| crystal | space group | system | theory | lowest ω$_{opt}$(Γ) (< 0 if imaginary) [cm-1] |
|---|---|---|---|---|
| TiSnTa$_2$O$_8$ | I-42m | - | PBE | -177.0 |
| NbW3Se8 | P-6m2 | - | rVV10 | 13.99 |
| HfSeO | - | sheet | PBE | 125.4 |
| NbHfS$_4$ | P-4m2 | - | MACE-MPA-0 (machine-learned potential) | 44.54 |
| Bi$_2$SnPb | P-6m2 | - | PET-MAD-S 1.6 (machine-learned potential) | -67.87 |
| AgLiCl$_2$ | R-3m | +1.6% uniaxial strain along [1-100], other dimensions held | PBEsol | 74.80 |
| Ti | P6/mmm | at 2 GPa | PBE | 137.9 |
| SiGeC2 | P-6m2 | -2.25% biaxial strain in the (10-10) plane | LDA | 44.24 |